Calculated properties

| compound | symmetry | case | theory | remark | result |
|---|---|---|---|---|---|
| Sn2ReMoS8 | P1 | In_{Sn} center (site 1 of 2), 1 in 6 | rVV10 | - | DOS within ~0.4 eV of EF 0.413 states/eV per atom |
| PdPbCs2Cl6 | Fm-3m | Pt_{Pd} center, 1 in 4 | DFT (PBEsol) | - | substitution energy 0.76 eV |
| (100) CoWZrSi2 surface | I-4m2 | 3.7 Å film | DFT (PBEsol) | - | E_surf 2.19 J/m² |
| (100) BiScO3 surface | Pnma | 8.8 Å film | mBEEF | doubtful: it includes the strain energy of another functional's geometry | E_surf 0.88 J/m² |
| Ti3Zn2Ga | Cmmm | - | MACE-MPA-0 (machine-learned potential) | - | compression modulus 122 GPa |
| (110) In4Ag surface | I4/m | 4.9 Å film | HSE06 hybrid DFT | - | calculated electronic band gap 0.00 eV |
| SnNi2Y5 | Fmmm | neutral V_{Sn} center, 32-atom cell, from the pure elements | TM | doubtful: it includes the strain energy of another functional's geometry | ΔEf 3.16 eV |
| HfSi2 | C2/c | Al substituting for Hf, 1 in 10 | r2SCAN+SOC | - | DOS within ~0.4 eV of EF 0.258 states/eV per atom |